When Nb on Hf's site next to Sn on Hf's site in monoclinic HfO2 in P21/c (charge +1) is calculated with r²SCAN, the average Bader charge of 2 O atoms 3.1 Å from the defect center is -1.30 e, the Bader atomic charge at a single Hf site (distance to defect centre: 3.2 Å) is 2.66 e, the Bader atomic charge at a single O site (distance to defect centre: 3.3 Å) is -1.29 e, the Bader atomic charge at a single O site (distance to defect centre: 3.7 Å) is -1.31 e, the Bader atomic charge at a single O site (distance to defect centre: 3.8 Å) is -1.34 e and the Bader atomic charge at a single Hf site (distance to defect centre: 4.4 Å) is 2.65 e. We ran r²SCAN on r²SCAN+rVV10 geometries on a surface O atom (bonded to 2 Al, and to W of the adsorbate; accepting an H bond from O; level with the adsorbate-free surface's top heavy atom) beside the adsorbed product of the step O-WCl4* + H2O → O-WCl3(OH)* + HCl (earlier: WCl5 binds at O-H and loses Cl as HCl) on hydroxylated α-Al2O3(0001) surface with 15.3 bridging OH groups per nm² (coverage 0.73 per nm²) (remark: the product may have lower forms) and found that its initial-state Bader charge of O (no core hole) is -1.33 e and its Bader charge of O with the core hole (hole charge included) is -0.83 e. When a surface O atom (bonded to 2 Zr, and to Al of the adsorbate; 0.7 Å below the adsorbate-free surface's top heavy atom) beside the adsorbed product of the step O-H* + AlMe2(OiPr) → O-AlMe(OiPr)* + CH4 on hydroxylated monoclinic ZrO2(001), with 7.5 bridging OH per nm² (coverage 0.93 per nm²) is calculated with r²SCAN on r²SCAN+rVV10 geometries (remark: the product may have lower forms), the initial-state Bader charge of O (no core hole) is -1.43 e and the Bader charge of O with the core hole (hole charge included) is -0.85 e. When a surface O atom (bonded to H and Si, and to Mn of the adsorbate; donating an H bond to O; 0.1 Å above the adsorbate-free surface's top heavy atom) beside the adsorbed product of the step O-Mn(EtCp)* + HCOOH → O-Mn(O2CH)* + EtCpH (earlier: Mn(EtCp)2 binds at O-H and loses EtCp as EtCpH) on silanol-terminated SiO2 (α-cristobalite, (101) face) with 4.9 single ≡Si–OH sites per nm² (coverage 0.61 per nm²) is calculated with r²SCAN on r²SCAN+rVV10 geometries (remark: the product may have lower forms), the initial-state Bader charge of O (no core hole) is -1.52 e and the Bader charge of O with the core hole (hole charge included) is -0.87 e. We ran r²SCAN on Li on Ga's site next to Ti on Ga's site in β-Ga2O3 in C2/m (charge -1, on the Ga site with 6 O at 1.94 to 2.07 Å) and found that its average Bader charge of 2 O atoms 3.3 Å from the defect center is -1.29 e, its Bader atomic charge at a single O site (distance to defect centre: 3.4 Å) is -1.31 e, its Bader atomic charge at a single O site (distance to defect centre: 3.5 Å) is -1.32 e, its Bader atomic charge at a single Ga site (distance to defect centre: 4.0 Å) is 2.00 e, its Bader atomic charge at a single Ga site (distance to defect centre: 4.1 Å) is 1.89 e and its Bader atomic charge at a single Ga site (distance to defect centre: 4.4 Å) is 1.99 e.